formula  symmetry  case  theory  d_max from Zn to its first coordination shell [Å]  strain perpendicular to the (001) plane [%]
Hg2Zn3SeTe4  Imm2  +1.5% biaxial strain in the (001) plane  LDA  2.624  -1.983